{"compound": "monoclinic ZrO2", "space_group": "P21/c", "system": "La on Zr's site next to Sr on Zr's site", "method": "PBE0", "remark": "the host may rearrange around La_Zr–Sr_Zr(-1)", "E(-/3-) - E_VBM [eV]": 2.11}